Calculated properties

Crystal & System & Method & Remark & (+1/0) charge transition level above the VBM of amorphous InGaZn4O7 [eV] \\
\hline
N_O near the a-HfO2/a-InGaZn4O7 interface & at a depth of 1.9 Å in amorphous InGaZn4O7 from interface 2, with 1 Ga, 1 In and 2 Zn nearest neighbors & TASK & one site in one model; one charge is only metastable; the glass itself may hold the carrier; includes a wider rearrangement of the stack; not converged with the cell's size; the same calculation in HSE06 missed its lab check & -0.76 \\